{"compound": "H at an interstitial site in amorphous Ga-Zn oxide (Ga:Zn = 5:1 at. ratio)", "system": "174-atom model no. 1", "method": "r²SCAN + transition-state theory", "remark": "a learned potential made the glass; the activation energy is too high, to judge by measurements", "defect diffusivity at 100 °C in charge state +1, as log10(D in cm²/s)": -19.4, "defect diffusivity at 200 °C in charge state +1, as log10(D in cm²/s)": -15.7, "defect diffusivity at 300 °C in charge state +1, as log10(D in cm²/s)": -13.2, "defect diffusivity at 400 °C in charge state +1, as log10(D in cm²/s)": -11.5}
{"compound": "an O vacancy in amorphous In-Ga oxide (In:Ga = 1:1)", "system": "180-atom sample no. 2", "method": "r²SCAN + transition-state theory", "remark": "a learned potential made the glass; not checked against measurements; corrected for the glass's own relaxation", "common logarithm of the defect's effective diffusion coefficient in cm² s⁻¹, 100 °C, EF = EC, trapping at charge 0 included": -18.3, "common logarithm of the defect's effective diffusion coefficient in cm² s⁻¹, 200 °C, EF = EC, trapping at charge 0 included": -14.9, "common logarithm of the defect's effective diffusion coefficient in cm² s⁻¹, 300 °C, EF = EC, trapping at charge 0 included": -12.6, "common logarithm of the defect's effective diffusion coefficient in cm² s⁻¹, 400 °C, EF = EC, trapping at charge 0 included": -11.1}
{"compound": "H at an interstitial site in amorphous Ga-Zn oxide (Ga:Zn = 1:5 at. ratio)", "system": "sample-averaged", "method": "DD-PBE0 + transition-state theory with r²SCAN prefactors", "remark": "a learned potential made the glass; the activation energy is too high, to judge by measurements", "common logarithm of the defect's effective diffusion coefficient in cm² s⁻¹, 100 °C, EF = EC, trapping at charge -1 included": -19.6, "common logarithm of the defect's effective diffusion coefficient in cm² s⁻¹, 200 °C, EF = EC, trapping at charge -1 included": -15.7, "common logarithm of the defect's effective diffusion coefficient in cm² s⁻¹, 300 °C, EF = EC, trapping at charge -1 included": -13.1, "common logarithm of the defect's effective diffusion coefficient in cm² s⁻¹, 400 °C, EF = EC, trapping at charge -1 included": -11.4}
{"compound": "hydrogen interstitial (H_i) in a-In-Ga-Zn-O with In:Ga:Zn = 3:1:2", "system": "168-atom model no. 4", "method": "DD-PBE0 + transition-state theory with r²SCAN prefactors", "remark": "a learned potential made the glass; the activation energy is too high, to judge by measurements", "defect diffusivity at 100 °C in charge state +1, as log10(D in cm²/s)": -17.3, "defect diffusivity at 200 °C in charge state +1, as log10(D in cm²/s)": -13.9, "defect diffusivity at 300 °C in charge state +1, as log10(D in cm²/s)": -11.6, "defect diffusivity at 400 °C in charge state +1, as log10(D in cm²/s)": -10.1}
{"compound": "oxygen vacancy (V_O) in amorphous gallium zinc oxide with Ga:Zn = 1:2", "system": "sample-averaged", "method": "DD-PBE0 + transition-state theory with r²SCAN prefactors", "remark": "a learned potential made the glass; not checked against measurements", "common logarithm of the defect's effective diffusion coefficient in cm² s⁻¹, 100 °C, EF = EC, trapping at charge 0 included": -38.1, "common logarithm of the defect's effective diffusion coefficient in cm² s⁻¹, 200 °C, EF = EC, trapping at charge 0 included": -30.0, "common logarithm of the defect's effective diffusion coefficient in cm² s⁻¹, 300 °C, EF = EC, trapping at charge 0 included": -24.8, "common logarithm of the defect's effective diffusion coefficient in cm² s⁻¹, 400 °C, EF = EC, trapping at charge 0 included": -21.1}
{"compound": "O vacancy in a-InGaZnO4 (quench rate 3 K/ps)", "system": "168-atom model no. 4", "method": "HISS + transition-state theory with r²SCAN prefactors", "remark": "a learned potential made the glass; not checked against measurements", "common logarithm of the defect's effective diffusion coefficient in cm² s⁻¹, 300 °C, EF = EC, trapping at charge 0 included": -19.2}
{"compound": "hydrogen interstitial (H_i) in a-In-Ga-Zn-O with In:Ga:Zn = 2:2:1", "system": "sample-averaged", "method": "DD-PBE0 + transition-state theory with r²SCAN prefactors", "remark": "a learned potential made the glass; the activation energy is too high, to judge by measurements", "defect diffusivity at 100 °C in charge state +1, as log10(D in cm²/s)": -18.6, "defect diffusivity at 200 °C in charge state +1, as log10(D in cm²/s)": -15.0, "defect diffusivity at 300 °C in charge state +1, as log10(D in cm²/s)": -12.6, "defect diffusivity at 400 °C in charge state +1, as log10(D in cm²/s)": -10.9}
{"compound": "hydrogen interstitial (H_i) in a-In-Ga-Zn-O with In:Ga:Zn = 10:1:1", "system": "sample-averaged", "method": "r²SCAN + transition-state theory", "remark": "a learned potential made the glass; the activation energy is too high, to judge by measurements", "common logarithm of the defect's effective diffusion coefficient in cm² s⁻¹, 100 °C, EF = EC, trapping at charge -1 included": -19.2, "common logarithm of the defect's effective diffusion coefficient in cm² s⁻¹, 200 °C, EF = EC, trapping at charge -1 included": -15.4, "common logarithm of the defect's effective diffusion coefficient in cm² s⁻¹, 300 °C, EF = EC, trapping at charge -1 included": -12.9, "common logarithm of the defect's effective diffusion coefficient in cm² s⁻¹, 400 °C, EF = EC, trapping at charge -1 included": -11.2}
{"compound": "interstitial H in amorphous In-Zn oxide (In:Zn = 1:2)", "system": "mean over samples", "method": "HSE06 (relaxed in HSE06) + transition-state theory with r²SCAN prefactors", "remark": "a learned potential made the glass; the activation energy is too high, to judge by measurements", "defect diffusivity at 100 °C in charge state +1, as log10(D in cm²/s)": -17.9, "defect diffusivity at 200 °C in charge state +1, as log10(D in cm²/s)": -14.3, "defect diffusivity at 300 °C in charge state +1, as log10(D in cm²/s)": -12.0, "defect diffusivity at 400 °C in charge state +1, as log10(D in cm²/s)": -10.4}
{"compound": "interstitial H in amorphous In-Ga-Zn oxide (In:Ga:Zn = 1:4:1)", "system": "mean over samples", "method": "DD-PBE0 + transition-state theory with r²SCAN prefactors", "remark": "a learned potential made the glass; the activation energy is too high, to judge by measurements", "common logarithm of the defect's effective diffusion coefficient in cm² s⁻¹, 100 °C, EF = EC, trapping at charge -1 included": -25.8, "common logarithm of the defect's effective diffusion coefficient in cm² s⁻¹, 200 °C, EF = EC, trapping at charge -1 included": -20.5, "common logarithm of the defect's effective diffusion coefficient in cm² s⁻¹, 300 °C, EF = EC, trapping at charge -1 included": -17.1, "common logarithm of the defect's effective diffusion coefficient in cm² s⁻¹, 400 °C, EF = EC, trapping at charge -1 included": -14.6}
{"compound": "interstitial H in amorphous Ga2O3", "system": "180-atom sample no. 1", "method": "HISS + transition-state theory with r²SCAN prefactors", "remark": "a learned potential made the glass; the activation energy is too high, to judge by measurements", "common logarithm of the defect's effective diffusion coefficient in cm² s⁻¹, 100 °C, EF = EC, trapping at charge -1 included": -27.8, "common logarithm of the defect's effective diffusion coefficient in cm² s⁻¹, 200 °C, EF = EC, trapping at charge -1 included": -22.1, "common logarithm of the defect's effective diffusion coefficient in cm² s⁻¹, 300 °C, EF = EC, trapping at charge -1 included": -18.4, "common logarithm of the defect's effective diffusion coefficient in cm² s⁻¹, 400 °C, EF = EC, trapping at charge -1 included": -15.7}
{"compound": "H at an interstitial site in amorphous In-Ga oxide (In:Ga = 3:1 at. ratio)", "system": "180-atom model no. 3", "method": "HISS + transition-state theory with r²SCAN prefactors", "remark": "a learned potential made the glass; the activation energy is too high, to judge by measurements", "defect diffusivity at 100 °C in charge state +1, as log10(D in cm²/s)": -19.1, "defect diffusivity at 200 °C in charge state +1, as log10(D in cm²/s)": -15.3, "defect diffusivity at 300 °C in charge state +1, as log10(D in cm²/s)": -12.8, "defect diffusivity at 400 °C in charge state +1, as log10(D in cm²/s)": -11.0}
{"compound": "O-vacancy defect in a-In-Ga-Zn-O of metal composition In:Ga:Zn = 2:1:3 (atomic)", "system": "162-atom model no. 2", "method": "HSE06 + transition-state theory with r²SCAN prefactors", "remark": "a learned potential made the glass; not checked against measurements; corrected for the glass's own relaxation", "common logarithm of the defect's effective diffusion coefficient in cm² s⁻¹, 300 °C, EF = EC, trapping at charge 0 included": -8.4}
{"compound": "an O vacancy in amorphous In-Ga-Zn oxide (In:Ga:Zn = 2:1:2)", "system": "161-atom sample no. 4", "method": "HSE06 + transition-state theory with r²SCAN prefactors", "remark": "a learned potential made the glass; not checked against measurements; corrected for the glass's own relaxation", "defect diffusivity at 100 °C in charge state +2, as log10(D in cm²/s)": -20.9, "defect diffusivity at 200 °C in charge state +2, as log10(D in cm²/s)": -16.8, "defect diffusivity at 300 °C in charge state +2, as log10(D in cm²/s)": -14.1, "defect diffusivity at 400 °C in charge state +2, as log10(D in cm²/s)": -12.2}
{"compound": "hydrogen interstitial (H_i) in a-In-Ga-Zn-O with In:Ga:Zn = 4:1:1", "system": "174-atom model no. 2", "method": "HSE06 + transition-state theory with r²SCAN prefactors", "remark": "a learned potential made the glass; the activation energy is too high, to judge by measurements", "defect diffusivity at 100 °C in charge state +1, as log10(D in cm²/s)": -18.2, "defect diffusivity at 200 °C in charge state +1, as log10(D in cm²/s)": -14.8, "defect diffusivity at 300 °C in charge state +1, as log10(D in cm²/s)": -12.5, "defect diffusivity at 400 °C in charge state +1, as log10(D in cm²/s)": -10.9}
{"compound": "O vacancy in a-In2O3", "system": "180-atom model no. 5", "method": "HISS + transition-state theory with r²SCAN prefactors", "remark": "a learned potential made the glass; not checked against measurements", "defect diffusivity at 100 °C in charge state +2, as log10(D in cm²/s)": -18.4, "defect diffusivity at 200 °C in charge state +2, as log10(D in cm²/s)": -14.6, "defect diffusivity at 300 °C in charge state +2, as log10(D in cm²/s)": -12.2, "defect diffusivity at 400 °C in charge state +2, as log10(D in cm²/s)": -10.5}
{"compound": "hydrogen interstitial (H_i) in a-In-Ga-Zn-O with In:Ga:Zn = 4:2:3", "system": "168-atom model no. 3", "method": "HISS + transition-state theory with r²SCAN prefactors", "remark": "a learned potential made the glass; the activation energy is too high, to judge by measurements; corrected for the glass's own relaxation", "common logarithm of the defect's effective diffusion coefficient in cm² s⁻¹, 100 °C, EF = EC, trapping at charge -1 included": -20.0, "common logarithm of the defect's effective diffusion coefficient in cm² s⁻¹, 200 °C, EF = EC, trapping at charge -1 included": -16.0, "common logarithm of the defect's effective diffusion coefficient in cm² s⁻¹, 300 °C, EF = EC, trapping at charge -1 included": -13.4, "common logarithm of the defect's effective diffusion coefficient in cm² s⁻¹, 400 °C, EF = EC, trapping at charge -1 included": -11.5}
{"compound": "oxygen vacancy (V_O) in amorphous gallium zinc oxide with Ga:Zn = 1:1", "system": "sample-averaged", "method": "DD-PBE0 + transition-state theory with r²SCAN prefactors", "remark": "a learned potential made the glass; not checked against measurements", "defect diffusivity at 100 °C in charge state +2, as log10(D in cm²/s)": -25.9, "defect diffusivity at 200 °C in charge state +2, as log10(D in cm²/s)": -20.6, "defect diffusivity at 300 °C in charge state +2, as log10(D in cm²/s)": -17.2, "defect diffusivity at 400 °C in charge state +2, as log10(D in cm²/s)": -14.9}
{"compound": "O-vacancy defect in a-In-Ga-Zn-O of metal composition In:Ga:Zn = 1:3:6 (atomic)", "system": "154-atom model no. 4", "method": "r²SCAN + transition-state theory", "remark": "a learned potential made the glass; not checked against measurements; corrected for the glass's own relaxation", "common logarithm of the defect's effective diffusion coefficient in cm² s⁻¹, 100 °C, EF = EC, trapping at charge 0 included": -15.2, "common logarithm of the defect's effective diffusion coefficient in cm² s⁻¹, 200 °C, EF = EC, trapping at charge 0 included": -12.2, "common logarithm of the defect's effective diffusion coefficient in cm² s⁻¹, 300 °C, EF = EC, trapping at charge 0 included": -10.2, "common logarithm of the defect's effective diffusion coefficient in cm² s⁻¹, 400 °C, EF = EC, trapping at charge 0 included": -8.9}
{"compound": "an O vacancy in amorphous In-Ga-Zn oxide (In:Ga:Zn = 1:2:1)", "system": "mean over samples", "method": "HSE06 + transition-state theory with r²SCAN prefactors", "remark": "a learned potential made the glass; not checked against measurements", "common logarithm of the defect's effective diffusion coefficient in cm² s⁻¹, 100 °C, EF = EC, trapping at charge 0 included": -23.2, "common logarithm of the defect's effective diffusion coefficient in cm² s⁻¹, 200 °C, EF = EC, trapping at charge 0 included": -18.5, "common logarithm of the defect's effective diffusion coefficient in cm² s⁻¹, 300 °C, EF = EC, trapping at charge 0 included": -15.6, "common logarithm of the defect's effective diffusion coefficient in cm² s⁻¹, 400 °C, EF = EC, trapping at charge 0 included": -13.5}
{"compound": "hydrogen interstitial (H_i) in a-In-Ga-Zn-O with In:Ga:Zn = 1:1:2", "system": "162-atom model no. 5", "method": "r²SCAN + transition-state theory", "remark": "a learned potential made the glass; the activation energy is too high, to judge by measurements", "defect diffusivity at 100 °C in charge state +1, as log10(D in cm²/s)": -18.7, "defect diffusivity at 200 °C in charge state +1, as log10(D in cm²/s)": -15.0, "defect diffusivity at 300 °C in charge state +1, as log10(D in cm²/s)": -12.7, "defect diffusivity at 400 °C in charge state +1, as log10(D in cm²/s)": -11.0}
{"compound": "O-vacancy defect in a-In-Ga-Zn-O of metal composition In:Ga:Zn = 3:2:1 (atomic)", "system": "174-atom model no. 6", "method": "HSE06 (relaxed in HSE06) + transition-state theory with r²SCAN prefactors", "remark": "a learned potential made the glass; not checked against measurements", "common logarithm of the defect's effective diffusion coefficient in cm² s⁻¹, 100 °C, EF = EC, trapping at charge 0 included": -19.2, "common logarithm of the defect's effective diffusion coefficient in cm² s⁻¹, 200 °C, EF = EC, trapping at charge 0 included": -15.0, "common logarithm of the defect's effective diffusion coefficient in cm² s⁻¹, 300 °C, EF = EC, trapping at charge 0 included": -12.2, "common logarithm of the defect's effective diffusion coefficient in cm² s⁻¹, 400 °C, EF = EC, trapping at charge 0 included": -10.3}
{"compound": "oxygen vacancy (V_O) in amorphous indium zinc oxide with In:Zn = 1:1", "system": "162-atom model no. 1", "method": "DD-PBE0 + transition-state theory with r²SCAN prefactors", "remark": "a learned potential made the glass; not checked against measurements; corrected for the glass's own relaxation", "defect diffusivity at 100 °C in charge state +2, as log10(D in cm²/s)": -16.4, "defect diffusivity at 200 °C in charge state +2, as log10(D in cm²/s)": -13.2, "defect diffusivity at 300 °C in charge state +2, as log10(D in cm²/s)": -11.2, "defect diffusivity at 400 °C in charge state +2, as log10(D in cm²/s)": -9.8}
{"compound": "O-vacancy defect in a-In-Ga-Zn-O of metal composition In:Ga:Zn = 1:1:4 (atomic)", "system": "156-atom model no. 1", "method": "HSE06 + transition-state theory with r²SCAN prefactors", "remark": "a learned potential made the glass; not checked against measurements", "common logarithm of the defect's effective diffusion coefficient in cm² s⁻¹, 100 °C, EF = EC, trapping at charge 0 included": -24.2, "common logarithm of the defect's effective diffusion coefficient in cm² s⁻¹, 200 °C, EF = EC, trapping at charge 0 included": -19.4, "common logarithm of the defect's effective diffusion coefficient in cm² s⁻¹, 300 °C, EF = EC, trapping at charge 0 included": -16.3, "common logarithm of the defect's effective diffusion coefficient in cm² s⁻¹, 400 °C, EF = EC, trapping at charge 0 included": -14.1}
{"compound": "H at an interstitial site in amorphous In-Ga oxide (In:Ga = 1:2 at. ratio)", "system": "sample-averaged", "method": "HSE06 (relaxed in HSE06) + transition-state theory with r²SCAN prefactors", "remark": "a learned potential made the glass; the activation energy is too high, to judge by measurements", "common logarithm of the defect's effective diffusion coefficient in cm² s⁻¹, 100 °C, EF = EC, trapping at charge -1 included": -19.5, "common logarithm of the defect's effective diffusion coefficient in cm² s⁻¹, 200 °C, EF = EC, trapping at charge -1 included": -15.6, "common logarithm of the defect's effective diffusion coefficient in cm² s⁻¹, 300 °C, EF = EC, trapping at charge -1 included": -13.1, "common logarithm of the defect's effective diffusion coefficient in cm² s⁻¹, 400 °C, EF = EC, trapping at charge -1 included": -11.4}
{"compound": "interstitial H in amorphous In-Ga-Zn oxide (In:Ga:Zn = 2:1:1)", "system": "mean over samples", "method": "HSE06 + transition-state theory with r²SCAN prefactors", "remark": "a learned potential made the glass; the activation energy is too high, to judge by measurements", "defect diffusivity at 100 °C in charge state +1, as log10(D in cm²/s)": -18.6, "defect diffusivity at 200 °C in charge state +1, as log10(D in cm²/s)": -14.9, "defect diffusivity at 300 °C in charge state +1, as log10(D in cm²/s)": -12.6, "defect diffusivity at 400 °C in charge state +1, as log10(D in cm²/s)": -10.9}
{"compound": "interstitial H in amorphous In-Ga oxide (In:Ga = 2:1)", "system": "180-atom sample no. 3", "method": "HSE06 (relaxed in HSE06) + transition-state theory with r²SCAN prefactors", "remark": "a learned potential made the glass; the activation energy is too high, to judge by measurements", "defect diffusivity at 100 °C in charge state +1, as log10(D in cm²/s)": -20.5, "defect diffusivity at 200 °C in charge state +1, as log10(D in cm²/s)": -16.4, "defect diffusivity at 300 °C in charge state +1, as log10(D in cm²/s)": -13.7, "defect diffusivity at 400 °C in charge state +1, as log10(D in cm²/s)": -11.8}
{"compound": "hydrogen interstitial (H_i) in a-In-Ga-Zn-O with In:Ga:Zn = 3:1:1", "system": "168-atom model no. 7", "method": "HISS + transition-state theory with r²SCAN prefactors", "remark": "a learned potential made the glass; the activation energy is too high, to judge by measurements", "defect diffusivity at 100 °C in charge state +1, as log10(D in cm²/s)": -18.4, "defect diffusivity at 200 °C in charge state +1, as log10(D in cm²/s)": -14.7, "defect diffusivity at 300 °C in charge state +1, as log10(D in cm²/s)": -12.4, "defect diffusivity at 400 °C in charge state +1, as log10(D in cm²/s)": -10.7}
{"compound": "O-vacancy defect in a-In-Ga-Zn-O of metal composition In:Ga:Zn = 5:1:6 (atomic)", "system": "sample-averaged", "method": "HSE06 + transition-state theory with r²SCAN prefactors", "remark": "a learned potential made the glass; not checked against measurements", "defect diffusivity at 100 °C in charge state +2, as log10(D in cm²/s)": -18.1, "defect diffusivity at 200 °C in charge state +2, as log10(D in cm²/s)": -14.6, "defect diffusivity at 300 °C in charge state +2, as log10(D in cm²/s)": -12.3, "defect diffusivity at 400 °C in charge state +2, as log10(D in cm²/s)": -10.7}
{"compound": "an O vacancy in amorphous In-Ga oxide (In:Ga = 1:5)", "system": "180-atom sample no. 8", "method": "r²SCAN + transition-state theory", "remark": "a learned potential made the glass; not checked against measurements", "common logarithm of the defect's effective diffusion coefficient in cm² s⁻¹, 100 °C, EF = EC, trapping at charge 0 included": -21.3, "common logarithm of the defect's effective diffusion coefficient in cm² s⁻¹, 200 °C, EF = EC, trapping at charge 0 included": -17.1, "common logarithm of the defect's effective diffusion coefficient in cm² s⁻¹, 300 °C, EF = EC, trapping at charge 0 included": -14.4, "common logarithm of the defect's effective diffusion coefficient in cm² s⁻¹, 400 °C, EF = EC, trapping at charge 0 included": -12.5}